Calculated properties

We ran PBEsol ΔSCF on r²SCAN+rVV10 geometries on a Cl atom (in Cl3Hf; bonded to Hf; Cl-Hf 2.37 Å) of the adsorbed product of the step HfCl4 → HfCl3* + Cl* on bare alpha-quartz SiO<sub>2</sub> (0001) with a siloxane (Si–O–Si) bridged termination (adsorption density 0.70 nm⁻²) (remark: not checked against measurements; the product may have lower forms) and found that its Cl 2p3/2 BE shift (reference: Cl attached to Hf in HfCl<sub>4</sub> vapor) is -1.97 eV.

We ran r²SCAN ΔSCF on r²SCAN+rVV10 geometries on a Cl atom (bonded to Hf; one of 2 alike) of intact adsorbed HfCl4 on hydroxylated α-Al<sub>2</sub>O<sub>3</sub>(0001) surface with 5.1 terminal and 5.1 bridging OH groups per nm² (adsorption density 0.73 nm⁻²) (remark: not checked against measurements; a bond of the surface opens) and found that its Cl 2p3/2 BE shift (reference: Cl attached to Hf in HfCl<sub>4</sub> vapor) is -1.56 eV, its initial-state contribution to the Cl 2p3/2 core-level shift relative to Cl bonded to Hf in gas-phase HfCl<sub>4</sub> is -0.74 eV and its final-state term of ΔBE(Cl 2p3/2) vs. gas-phase HfCl<sub>4</sub> (reference Cl bonded to Hf) is -0.82 eV.

When a Cl atom (bonded to B, and to Hf of the surface) of intact adsorbed BCl3 on monoclinic HfO<sub>2</sub>(001) hydroxylated to 7.6 bridged OH groups/nm² (adsorption density 0.95 nm⁻²) is calculated with PBEsol ΔSCF on r²SCAN+rVV10 geometries (remark: not checked against measurements), the Cl 2p3/2 BE shift (reference: Cl attached to B in BCl<sub>3</sub> vapor) is -2.48 eV.

When a Cl atom (bonded to 3 Pt of the surface) of the adsorbed product of the step SiCl4 → SiCl3* + Cl* on bare (111)-oriented platinum surface (adsorption density 0.94 nm⁻²) is calculated with RPBE ΔSCF on r²SCAN+rVV10 geometries (remark: not checked against measurements; the program warned about the relaxation's electronic state; the product may have lower forms), the Cl 2p3/2 binding energy shift relative to Cl bonded to Si in gas-phase SiCl<sub>4</sub> (work function of the adsorbate-free surface added) is -2.56 eV.

When a Cl atom (bonded to Nb, and to Rh of the surface; one of 2 alike) of intact adsorbed NbCl5 on bare (111)-oriented rhodium surface (adsorption density 1.01 nm⁻²) is calculated with PBEsol ΔSCF on r²SCAN+rVV10 geometries (remark: not checked against measurements; at best metastable, as a reacted form is lower), the ΔE<sub>B</sub>(Cl 2p3/2) + Φ(adsorbate-free surface), relative to the average over 5 Cl bonded to Nb in gaseous NbCl<sub>5</sub> is -1.92 eV.